formula & system & functional & remark & result \\
\hline
K interstitial in a-Si3N4 & EF = Eg/2 above the VBM & HSE06 on r2SCAN geometries & not checked against measurements; a learned potential made the glass; the guest binds to a flaw of the glass in some cells & minimum-energy charge state q 1 e \\
dissociative ionization of gas-phase RuI2(CO) by electron impact to give RuI(CO)⁺ + I + 2e⁻ & - & PBE0-D3(BJ)//ωB97X-D3(BJ) & not checked against measurements; includes a large, rough spin-orbit shift & thermochemical onset at 0 K 10.62 eV \\